r²SCAN predicts that an O atom (bonded to 2 In and 1 Zn; 3.00 Å from the defect) at an O vacancy holding two H (charge +2; as one H on metal and a hydroxyl; the missing O was bonded to 1 In, 1 Ga and 2 Zn; nearest metals Ga at 1.9 Å, Zn at 2.1 Å, Zn at 2.5 Å, In at 2.6 Å and Ga at 3.5 Å) in InGaZnO4 quenched into the amorphous state at 3 K ps⁻¹ (remark: such values missed their lab check; a learned potential made the glass; includes a lasting rearrangement of the glass) has a ¹⁷O NMR quadrupolar coupling parameter C_Q of 5.66 MHz and an asymmetry parameter of the nuclear quadrupole interaction of 0.55.